Computed values

Ag3Cu2 in P4/nmm | r²SCAN+D3(BJ)-ATM | electronic density of states near the Fermi level (within about 0.2 eV): 0.267 states/eV per atom
FeCoZn in I4mm, (110) facet, thickness t = 10.1 Å | GGA-PBEsol | electronic density of states near the Fermi level (within about 0.2 eV): 0.732 states/eV per atom | spin polarization ratio near the Fermi energy: -36.99 % | maximum atom-resolved spin moment: 2.611 Bohr magnetons
NbW in Amm2, (110) facet, thickness t = 8.3 Å | GGA-PBEsol | electronic density of states near the Fermi level (within about 0.2 eV): 0.887 states/eV per atom
Sc<sub>5</sub>Al<sub>3</sub> in P4/mmm | GGA-PBEsol | electronic density of states near the Fermi level (within about 0.2 eV): 0.826 states/eV per atom | G<sub>Hill</sub>: 47.01 GPa | E<sub>Hill</sub>: 116.3 GPa | elastic stiffness c11: 125.0 GPa | elastic stiffness c12: 29.15 GPa | elastic stiffness c13: 64.93 GPa
Ti<sub>2</sub>PdZn in I4/mmm, (100) facet, thickness t = 7.7 Å | mBEEF | electronic density of states near the Fermi level (within about 0.2 eV): 1.265 states/eV per atom
beta-Ta<sub>2</sub>N, (11-20) facet, thickness t = 5.3 Å | r²SCAN | electronic density of states near the Fermi level (within about 0.2 eV): 0.873 states/eV per atom
V4MoIr5 in P4/mmm, (110) surface, 5.8 Å film | HSE | electronic density of states near the Fermi level (within about 0.2 eV): 0.794 states/eV per atom
MnFeCoNi in P3m1, (11-20) facet, thickness t = 4.9 Å | r²SCAN | electronic density of states near the Fermi level (within about 0.2 eV): 0.649 states/eV per atom | spin polarization ratio near the Fermi energy: -48.28 % | maximum atom-resolved spin moment: 4.192 Bohr magnetons